DFT results

Calculations on Sc₃Y₂Ga₂N₇ in #160 ((0001)-plane biaxial strain: +2.4%) with HSE yield a computed smallest direct gap of 2.348 eV.
Calculations on SrGeTe₂ in #123 with WC yield a computed smallest direct gap of 0.970 eV.
Calculations on Lu₂S₃ in #166 ((0001)-plane biaxial strain: +1%) with rev-vdW-DF2 yield a computed smallest direct gap of 2.450 eV.
Calculations on C₇H₇NO₃S in #2 (under an applied pressure of 4 GPa) with HSE06+D3(BJ) yield a computed smallest direct gap of 2.813 eV.
With HSE, we obtain for Al₃B₄P₅As₂ in #44 a computed smallest direct gap of 0.585 eV.
With r²SCAN, we obtain for C₂₂H₂₄S₂ in #2 (under an applied pressure of 2 GPa) a computed smallest direct gap of 2.781 eV.
Calculations on MnGeO3 in C2/c (spins alternating (001) planes) with GGA-PBEsol yield a computed smallest direct gap of 0.369 eV.
With HSE, we obtain for BaSr₃O₈ in #69 ([001] axis strained by -3%, remaining dimensions unchanged) a computed smallest direct gap of 4.206 eV, an energy relative to the unstrained cell of 10.32 meV/atom and a uniaxial stress, positive in tension of -7.014 GPa.
Calculations on Zn₂MoO₄ in #15 with HSE (remark: doubtful: the cell may not be fully relaxed) yield a computed smallest direct gap of 1.119 eV.
Calculations on C₂H₆Hg₂O₆S₂ in #15 (under an applied pressure of 1.5 GPa) with HSE06+D3(BJ) yield a computed smallest direct gap of 4.338 eV and a hole mass (harmonic mean over directions) of 1.076 m_e.
Calculations on Co₈P₈Te₅Se₃ in #1 ((001)-plane biaxial strain: -2%) with evGW0@r²SCAN yield a computed smallest direct gap of 1.262 eV.
With LDA, we obtain for Na2CdGeO4 in I-4 a computed smallest direct gap of 2.251 eV.
With DD-r²SCANH, we obtain for Zn₄TaNbO₉ in #158 a computed smallest direct gap of 5.118 eV.
Calculations on Ga2Al2NP3 in Cm (-1% biaxial strain in the (100) plane) with TPSS yield a computed smallest direct gap of 0.473 eV.
With HSE, we obtain for PSiF₇ in #2 a computed smallest direct gap of 5.156 eV.
Calculations on Cd₃Zn₅S₆Te₂ in #156 with r²SCAN+D3(BJ)-ATM yield a computed smallest direct gap of 0.702 eV.